At the harmonic transition-state theory on rev-vdW-DF2 level, the reaction Zn(hfac)* → Zn* + hfac* on Rh(111) (hfac: hexafluoroacetylacetonate) (remark: this method missed its lab check on barriers) shows a 200 °C forward rate constant, log10(k/s⁻¹) of 10.8, a 300 °C forward rate constant, log10(k/s⁻¹) of 11.2, a 400 °C forward rate constant, log10(k/s⁻¹) of 11.4 and a log10 of the reverse rate constant in s⁻¹ at 300 °C, per site at unit coverages of 11.2.

At the ωB97M-V//r2SCAN+rVV10 level, HexSH adsorbed on Si(100)-(2×1), with one H on each dimer atom (undissociated, 0.85 molecules/nm²) (remark: not checked against measurements) shows a binding energy to the surface (negative if bound) of -0.59 eV.